First-principles data

compound, case, functional, remark, result
bare Cu(111), "reaction [C2H5O]* + Hf(NMe2)4 → NMe2* + [C2H5O]Hf(NMe2)3 (Hf(NMe2)4 = tetrakis(dimethylamido)hafnium) at a full inhibitor layer of ethanol (bound by EtOH → C2H5O* + ½ H2; 4.7 per nm²), 1.48 nm² cell, gas at 10 Pa", transition-state theory on optB88-vdW//r2SCAN+rVV10, "not checked against measurements; from a constrained structure, not a true saddle; the top may be a constrained point on the way into the layer; with estimated vibrations", Arrhenius activation energy of the reaction from the adsorbed state (250 °C) 0.70 eV; log10 of the rate constant of the reaction from the adsorbed state in s⁻¹ (250 °C) 3.2; log10 of the reaction probability per collision (250 °C) -9.1
"amorphous Si₂N₂O surface model with NH₂, OH and NH groups at respective areal densities of 1.7, 3.4 and 3.4 nm⁻²", "reaction O-H* + Hf(MeCp)2Me(OMe) → O-Hf(MeCp)2Me* + MeOH (Hf(MeCp)2Me(OMe) = methoxo(methyl)bis(methylcyclopentadienyl)hafnium), lateral cell area: 1.18 nm²", r2SCAN+rVV10, its edge-sharing tetrahedra may be unusually reactive; one patch of a glass that a learned potential made; the slab has a lower form, length of the new Hf-O bond in the product 1.99 Å